Calculated properties

Q: What does r2SCAN + spin-orbit coupling give for conduction electrons in Ba<sub>2</sub>Zn<sub>7</sub>F<sub>18</sub> (No. 2)?
A: The Seebeck coefficient at 300 K and a carrier concentration of 1e+18 cm⁻³ is -404 μV/K, the Seebeck coefficient at 300 K and a carrier concentration of 1e+19 cm⁻³ is -213 μV/K and the Seebeck coefficient at 300 K and a carrier concentration of 1e+20 cm⁻³ is -68 μV/K.

Q: What does r2SCAN + spin-orbit coupling give for valence-band holes in Sr<sub>3</sub>AgSbO<sub>6</sub> (No. 167) (remark: The holes are so heavy that they may hop rather than move in bands, which the calculation assumes)?
A: The Seebeck coefficient at 900 K and a carrier concentration of 1e+18 cm⁻³ is 827 μV/K, the Seebeck coefficient at 900 K and a carrier concentration of 1e+19 cm⁻³ is 628 μV/K, the Seebeck coefficient at 900 K and a carrier concentration of 1e+20 cm⁻³ is 430 μV/K and the Seebeck coefficient at 900 K and a carrier concentration of 1e+21 cm⁻³ is 230 μV/K.

Q: What does r2SCAN meta-GGA give for SrRhGe3 (I4mm) (at 300 K) (remark: metallic, and in good metals electrons carry most of the heat; the lattice part leaves out scattering by electrons, so may be too high)?
A: The κ<sub>e</sub> (Wiedemann–Franz, 300 K) is 26 W m⁻¹ K⁻¹, the κ<sub>lat</sub> is 3.5 W m⁻¹ K⁻¹, the lattice thermal conductivity κ<sub>l</sub> in the absence of isotopic disorder is 3.6 W m⁻¹ K⁻¹, the lattice thermal conductivity at a grain size of 100 nm is 2.8 W m⁻¹ K⁻¹, the thermal diffusivity α (lattice only) is 1.8 mm²/s, the volumetric specific heat at constant volume is 1.97 MJ/(m³ K) and the anharmonic phonon line width in % of frequency (heat-capacity-weighted average) is 1.5.

Task: estimate the r2SCAN+U result for Na<sub>2</sub>NiV<sub>2</sub>O<sub>4</sub>F<sub>6</sub>·2H<sub>2</sub>O (No. 14).
Answer: √⟨u²⟩ per Cartesian component for Na at 298 K 0.129 Å, √⟨u²⟩ per Cartesian component for Ni at 298 K 0.090 Å, √⟨u²⟩ per Cartesian component for V at 298 K 0.085 Å, √⟨u²⟩ per Cartesian component for O at 298 K 0.118 Å, √⟨u²⟩ per Cartesian component for H at 298 K 0.220 Å and √⟨u²⟩ per Cartesian component for F at 298 K 0.115 Å